Computed values

formula & symmetry & system & method & remark & result \\
\hline
MoNbSi & Pnma & (001) slab, 8.0 Å thin film & HSE12s & - & DOS near E_F (about ±0.2 eV) 0.575 states/eV per atom \\
Al2Co4NbTi & P-4m2 & Ag incorporated on the Ti sublattice, 1/4 substitution & OFR2 & - & DOS near E_F (about ±0.4 eV) 0.771 states/eV per atom \\
TlHg2CsTe3Se & P1 & - & DFT (r2SCAN) & - & effective mass of electrons 0.39 m₀ \\
Ti2HfMg3N6 & C2/m & neutral Mg-site vacancy (site 1 of 2), 48-atom host supercell, chemical potentials taken from the elemental phases & MS-B86bl & doubtful: it includes the strain energy of another functional's geometry & E_form 5.2 eV \\
β-TiBa2O4 & - & - & r2SCAN+rVV10 & - & calculated largest gap near E_F 4.762 eV; calculated HOMO-LUMO energy gap ΔE_HL 4.762 eV \\
IrFeHf2 & P4/mmm & Zn incorporated on the Fe sublattice, 1/8 substitution & DFT (r2SCAN) & - & lattice constant a 4.553 angstrom; lattice parameter c 3.245 angstrom; mean dopant-site bond length (CN = 8) 2.838 angstrom; relative change in volume per atom 0.768 % \\
Pb2GaLiO6 & P-31m & - & MACE-MPA-0 (machine-learned potential) & - & formation energy -1.3 eV atom⁻¹ \\
hexagonal GeSb4Te7 & P-3m1 & Mn substituting for Ge, 1 in 4 & DFT (LDA) & - & total spin magnetic moment of the cell 5 μB; largest local spin magnetic moment μ_spin 4.332 μB \\